Simulation summary

- Mg$_2$CdZnTe$_4$ (No. 25): DFT-r2SCAN E$_{form}$ -0.80 eV atom⁻¹
- BaCaNiSbO6 (F-43m): DFT-r2SCAN E$_{form}$ -2.04 eV atom⁻¹
- LaIrGe (P63/mmc): MACE-MPA-0 (machine-learned potential) E$_{form}$ -0.82 eV atom⁻¹
- Pb$_5$CdSe$_3$Te$_3$ (No. 156): DFT-HSE06 E$_{form}$ -0.51 eV atom⁻¹
- Na$_2$HgBi (No. 63): DFT-r2SCAN E$_{form}$ -0.31 eV atom⁻¹
- Ba$_2$ZnO$_2$Br$_2$ (No. 12): r2SCAN+D3(BJ)-ATM E$_{form}$ -2.50 eV atom⁻¹
- TiPtS$_2$Se$_2$ (No. 164): DFT (LDA) E$_{form}$ -0.88 eV atom⁻¹
- barium calcium indium nitride (BaCaIn2N2) (Imma, no. 74): WC E$_{form}$ -0.64 eV atom⁻¹
- beryllium hydride (No. 122): LAK (remark: doubtful: it includes the strain energy of another functional's geometry) E$_{form}$ -0.10 eV atom⁻¹; vs expt.: BeH2 (phase not stated): formation enthalpy -4.6 kcal/mol (298.15 K)
- TiRhCuGa (No. 216): BEEF-vdW E$_{form}$ -0.49 eV atom⁻¹
- HfS$_2$Br$_2$ (No. 2): rVV10 E$_{form}$ -1.37 eV atom⁻¹
- CdHg$_4$Zn$_3$S$_8$ (No. 156): r2SCAN+D4 E$_{form}$ -0.59 eV atom⁻¹
- ReWS$_3$Se (No. 156): rVV10 E$_{form}$ -0.54 eV atom⁻¹
- Mg$_2$La$_3$Sn (No. 65): DFT-r2SCAN E$_{form}$ -0.40 eV atom⁻¹
- MoRu (Pmmn): DFT-PBEsol E$_{form}$ 0.11 eV atom⁻¹
- Pb4Ge3Sn (P3m1): DFT-PBEsol E$_{form}$ 0.30 eV atom⁻¹
- RbScZnCl6 (P312): DFT-r2SCAN E$_{form}$ -2.06 eV atom⁻¹
- Ca$_2$PtP (No. 38): vdW-DF2 (remark: doubtful: it relaxed to a cell whose proportions differ from the given one's by over 8%) E$_{form}$ -1.15 eV atom⁻¹
- Ca$_2$AgAu (No. 38): PET-OMAD-S (machine-learned potential) E$_{form}$ -0.54 eV atom⁻¹
- Sn3Si2Ge (Imm2): LAK (remark: doubtful: it includes the strain energy of another functional's geometry) E$_{form}$ 0.14 eV atom⁻¹
- Ta$_2$CuCS$_2$ (No. 156): DFT-HSE06 E$_{form}$ -0.86 eV atom⁻¹
- Pb$_2$IrO$_3$ (No. 71): vdW-DF-cx E$_{form}$ -0.82 eV atom⁻¹
- Ge2Bi2STe4 (R3m): DFT-r2SCAN (remark: doubtful: it includes the strain energy of another functional's geometry) E$_{form}$ -0.12 eV atom⁻¹
- Zr$_4$N (No. 65): DFT-HSE06 (remark: doubtful: it includes the strain energy of another functional's geometry) E$_{form}$ -0.79 eV atom⁻¹
- TaPd$_2$Ni (No. 123): DFT-HSE06 E$_{form}$ -0.27 eV atom⁻¹
- NaAgF2 (P63/mmc): DFT-r2SCAN E$_{form}$ -2.06 eV atom⁻¹
- TiZrSSe3 (P3m1): r2SCAN+rVV10 E$_{form}$ -1.50 eV atom⁻¹
- Na3ZnF6 (R3): r2SCAN+SOC E$_{form}$ -2.55 eV atom⁻¹
- TiV$_2$SiC$_4$ (No. 25): DFT-PBEsol E$_{form}$ 0.06 eV atom⁻¹
- Ba$_2$ZnAu (No. 156): SG4 (remark: doubtful: it includes the strain energy of another functional's geometry) E$_{form}$ -0.23 eV atom⁻¹
- Au$_2$PtIn (No. 139): PET-MAD-S 1.6 (machine-learned potential) E$_{form}$ -0.23 eV atom⁻¹
- AgCuVSO$_3$ (No. 1): DFT-PBEsol E$_{form}$ -1.12 eV atom⁻¹